Calculated properties

r²SCAN predicts that Li<sub>3</sub>AuO<sub>2</sub> in P4<sub>2</sub>/mnm has an electric field gradient V<sub>zz</sub> at O of 10.8 ×10²¹ V/m², an electric field gradient asymmetry η at the oxygen nucleus of 0.02, a magnitude of e²qQ/h at the O site of 6.67 MHz and a highest-frequency O NQR line of 2.00 MHz.
r2SCAN+rVV10 predicts that C<sub>6</sub>H<sub>12</sub>O in Pc has an energy above hull (E<sub>hull</sub>) of 66 meV atom⁻¹, an atomization energy per atom of 4.33 eV atom⁻¹ and a mass density of 1.18 g/cm³.
r²SCAN predicts that KNiScS<sub>3</sub> in P2<sub>1</sub>/m has a ΔE<sub>f</sub> of -1.47 eV atom⁻¹.
r2SCAN+SOC predicts that KBeP in Pnma has a spin splitting ΔE<sub>VB</sub> of 0.00 meV, a k-linear spin-splitting coefficient of the valence band of 0.00 eV Å, a conduction-band spin splitting of 0.00 meV and a SOC-induced spin-splitting parameter α (conduction band) of 0.00 eV Å.
r²SCAN predicts that CsRe(PO<sub>4</sub>)<sub>2</sub> in P-3 has a Weiss temperature of -5.5 K.
r2SCAN+U gives cubic perovskite SrNiO<sub>3</sub> a real part of the dielectric function at 633 nm of -2.6 and an Im(ε) at 633 nm of 4.9.
r2SCAN+rVV10 shifted to the HSE06 gap gives Ba<sub>2</sub>CrS<sub>4</sub> in Pnma a calculated optical absorption onset relative to E<sub>g</sub> of 0.32 eV, an E<sub>onset</sub> (direct absorption, α = 10/μm) of 1.90 eV, an α at 589 nm (direct transitions only) of 13 per μm and a limiting efficiency of a 0.5-micrometre-thick solar cell based on the direct absorption spectrum of 23.2 %.
r²SCAN predicts that Nb<sub>6</sub>FeAl in Pm-3 has a bulk modulus B<sub>0</sub> of 170 GPa.
r²SCAN predicts that Gd<sub>3</sub>Pt<sub>5</sub> in P-62m has a N_5d(E<sub>F</sub>) of Gd in states/(eV·Gd atom) of 0.43, a N_4f(E<sub>F</sub>) of Gd in states/(eV·Gd atom) of 0.024 and a N_5d(E<sub>F</sub>) of Pt in states/(eV·Pt atom) of 0.15.
r²SCAN predicts that Sr<sub>2</sub>Pt<sub>4</sub>GaGe<sub>3</sub> in P-4m2 has an elastic constant C<sub>11</sub> of 160 GPa, an elastic constant C<sub>12</sub> of 59.9 GPa, an elastic constant C<sub>13</sub> of 104 GPa, an elastic constant C<sub>33</sub> of 149 GPa, an elastic constant C<sub>44</sub> of 39.0 GPa and an elastic constant C<sub>66</sub> of 7.0 GPa.
HSE06 gives Rb<sub>2</sub>NbNiS<sub>4</sub> in Fddd a calculated VBM–CBM gap of 2.67 eV.
r2SCAN+rVV10 predicts that SrCaMgAsP in Cmc2<sub>1</sub> has an elastic constant C<sub>44</sub> of 32.9 GPa, an elastic constant C<sub>55</sub> of 40.6 GPa and an elastic constant C<sub>66</sub> of 44.7 GPa.